Simulation summary

[r2SCAN shifted to the HSE06 gap + spin-orbit coupling] K2UO4 [I4/mmm]: n_∞ = 1.83, optical permittivity ε_opt = 3.34, n(589 nm) = 1.87, double refraction at long wavelengths = 0.016, birefringence Δn at 589 nm = 0.001, Abbe number = 27
[r2SCAN meta-GGA] Ta5Nb2Fe [Pbam]: Fermi-level DOS including spin-orbit effects = 0.94 per eV per atom, cohesion energy calculated with SO coupling = 6.84 eV atom⁻¹
[r2SCAN meta-GGA] Mg3Ag13 [P4mm]: 4d-projected local density of states at the Fermi level per eV per silver atom = 0.033
[r2SCAN shifted to the HSE06 gap] Ag2W2O7 [P-1]: n_∞ = 2.23, optical permittivity ε_opt = 4.97, n(589 nm) = 2.33, double refraction at long wavelengths = 0.117, birefringence Δn at 589 nm = 0.158, Abbe number = 16
[r2SCAN+U] MnSe2O5 [C2/c]: effective mass of holes at 30° to the bc-plane normal = 2.0 m_0, hole mass 30° off the c-axis = 5.2 m_0, b-axis hole effective mass = 31 m_0
[r2SCAN meta-GGA] K2Y4Cu4S9 [C2/m]: computed band gap = 1.06 eV
[HSE06 hybrid DFT] Ag2RuF6 [P4/mnc]: computed band gap = 2.50 eV
[r2SCAN meta-GGA] Pb2Cd3(SeO3)4I2 [P2/c]: computed band gap = 3.39 eV
[r2SCAN+rVV10] Rb2PaUSe6 [Fm-3m]: heat of formation = -1.50 eV atom⁻¹
[r2SCAN meta-GGA] ThPtAl4Ge2 [R-3m]: resistivity–mean free path product along the worst axis = 65.7 ×10⁻¹⁶ Ω m²
[r2SCAN meta-GGA] Ca2P2O7·2H2O [P-1]: ΔE(VB1–VB2) = 0.00 eV
[r2SCAN meta-GGA] Mg2Ir3Ge [R-3m]: electronic DOS at the Fermi energy = 0.80 per eV per atom
[r2SCAN meta-GGA] V4W3Ru2 [P-3m1], 99Ru Mössbauer effect: isomeric shift of ruthenium referred to Ru metal = 0.12 mm/s, Ru quadrupole interaction eQV_zz = -0.01 mm/s
[r2SCAN meta-GGA] Rh4AgIn5 [P4/mmm]: unscreened plasma energy of the conduction electrons = 4.90 eV, smallest principal Drude plasma energy ħω_p = 4.63 eV, lowest plasmon excitation energy = 13.13 eV, plasmonic quality factor −ε_1/ε_2 at 633 nm = 0.19, solar absorptance of an opaque sample = 41 %, daylight transmission at 10 nm thickness = 32 %
[r2SCAN meta-GGA] Hf2TaN4 [Fd-3m]: position of the reflectivity dip = 630 nm, dip reflectivity R_dip = 9 %
[r2SCAN+rVV10] zinc tungstate [C2/c]: average volume of zinc atoms by Bader partitioning = 9.8 Å3, average volume of tungsten atoms by Bader partitioning = 9.1 Å3, average volume of oxygen atoms by Bader partitioning = 12.9 Å3
[r2SCAN meta-GGA] YNi2Ge3 [I4/mmm]: heat of formation = -0.59 eV atom⁻¹
[r2SCAN meta-GGA] Ti6N5 [C2/m]: optical absorption per unit volume of a small spherical particle in water between 400 and 700 nm = 22 μm²/μm³, optical absorption per unit volume of a small spherical particle in water between 700 and 1350 nm = 3.3 μm²/μm³
[r2SCAN meta-GGA] LaPtAs [P63/mmc]: optical absorption per unit volume of a small spherical particle in water between 400 and 700 nm = 12 μm²/μm³, optical absorption per unit volume of a small spherical particle in water between 700 and 1350 nm = 5.3 μm²/μm³
[r2SCAN meta-GGA] La3Mg4Rh4 [Immm]: C44 = 20.7 GPa, C55 = 18.4 GPa, C66 = 39.2 GPa
[r2SCAN meta-GGA] YMgPtAu [F-43m]: average volume of yttrium atoms by Bader partitioning = 13.9 Å3, average volume of magnesium atoms by Bader partitioning = 6.2 Å3, average volume of platinum atoms by Bader partitioning = 30.0 Å3, average volume of gold atoms by Bader partitioning = 28.3 Å3
[r2SCAN meta-GGA] Co2FeRhSe6 [R3]: heat of formation = -0.31 eV atom⁻¹
[r2SCAN meta-GGA] FrZn2F6 [P-31m]: atomic volume = 18.2 Å³ per atom
[r2SCAN+rVV10] RbTl2YCl6 [R3]: valence-band hole effective mass within the ab plane = 4.2 m_0, m*_h,∥c = 5.3 m_0
[HSE06 hybrid DFT] Yb2GaAsO6 [C2/m]: computed band gap = 0.15 eV
[r2SCAN+rVV10] C12H28Cd3N30O2 [C2]: ΔE_hull = 77 meV/atom, E_coh = 4.36 eV atom⁻¹, calculated density = 2.38 g cm⁻³
[r2SCAN+rVV10] Na2GaAlSe4 [I-4]: atomic volume = 25.6 Å³ per atom
[r2SCAN meta-GGA] MnFeCoAl [F-43m]: C11 = 227 GPa, C12 = 78.6 GPa, C44 = 145 GPa
[r2SCAN meta-GGA] HfRh2Au [P4/mmm]: colour parameter L* = 79, CIE a* = -2, b* (CIELAB color) = -4, colour coordinate C* (CIELAB) = 4
[r2SCAN + spin-orbit coupling] CrV3O8 [Cm]: μ_orb of Cr (spins ∥ b) = -0.028 Bohr magnetons, orbital moment of Cr with magnetisation in the [0.57 0 1] direction = -0.026 Bohr magnetons
[r2SCAN+rVV10] Cu2SbTe2 [P63/mmc]: Sb quadrupolar coupling constant C_Q (absolute value) = 251 MHz, highest Sb NQR frequency = 75.2 MHz, V_zz at the Te nucleus = 9.78 ×10²¹ V/m², η_Q(Te) = 0.00
[r2SCAN meta-GGA] PbSO3 [Pnma]: V_zz at the Pb nucleus = -7.83 ×10²¹ V/m², η_Q(Pb) = 0.47, V_zz at the S nucleus = -19.8 ×10²¹ V/m², η_Q(S) = 0.05, S quadrupolar coupling constant C_Q (absolute value) = 33.2 MHz, highest S NQR frequency = 16.6 MHz